Task: estimate the RPBE on r2SCAN geometries result for lithium at an interstitial site in trinickel silicide (Ni3Si) (Pm-3m, no. 221) (remark: not checked against measurements).
Answer: dissolution energy of Li, referenced to bulk Li 3.21 eV

Task: estimate the RPBE on r2SCAN geometries result for Ni on Os's site in OsAl (Pm-3m) (remark: not checked against measurements).
Answer: dissolution energy of Ni with elemental bulk Ni and Os as reference states -0.57 eV

Task: estimate the DFT-r2SCAN result for nitrogen-site indium in dititanium nitride (Ti2N) (P4_2/mnm, no. 136) (remark: not checked against measurements).
Answer: E_sol(In) vs. bulk In and N2 10.24 eV

Q: What does r2SCAN on r2SCAN+rVV10 geometries give for one HF molecule in non-crystalline SiOₓ of composition x = 1.5 (Si44O66 cell) (at the minimum-energy site of one simulation cell, centre 2.68 Å from the closest atom of the guest-free glass, closest contact H···O = 1.73 Å) (remark: not checked against measurements; the glass is a bond-switching model)?
A: The ΔE_sol (free gas → dissolved state, negative if exothermic) is -0.43 eV.

Q: What does DFT-r2SCAN give for interstitial N in Au (Fm-3m) (most stable site, N next to 4 Au, N taken from NH3 with release of H2) (remark: this method missed its lab check on heats of solution)?
A: The heat of solution without zero-point correction is 4.86 eV and the E_sol (with ZPE) is 4.43 eV.

Task: estimate the RPBE on rescaled r2SCAN geometries result for one Br atom captured by the Al monovacancy in purple gold (AuAl2) (Fm-3m, no. 225) (4 Au and 6 Al around the Br atom, energy to form the vacancy counted, Br2 gas as the Br source, removed Al placed in a pure Al reservoir) (remark: not checked against measurements).
Answer: heat of solution without zero-point correction 2.40 eV and energy of solution corrected for zero-point vibrations using r2SCAN frequencies 2.41 eV

Q: What does r2SCAN+rVV10 on r2SCAN geometries give for a single interstitial Zn atom in a-HfO2 (charge q = +2, EF − E_VBM = Eg/2, mean of the per-cell minimum-energy sites) (remark: not checked against measurements; a learned potential made the glass; the glass settled further in some cells)?
A: The E_sol (ref. bulk Zn) is -0.45 eV and the E_sol (ref. free Zn atom) is -2.13 eV.

Q: What does PBEsol on rescaled r2SCAN geometries give for interstitial Cl in TiC (Fm-3m) (most stable site, Cl taken from Cl2 gas) (remark: not checked against measurements; the lowest interstitial has a host atom off its site, which may take a high barrier to reach)?
A: The heat of solution without zero-point correction is 3.32 eV and the energy of solution corrected for zero-point vibrations using r2SCAN frequencies is 3.37 eV.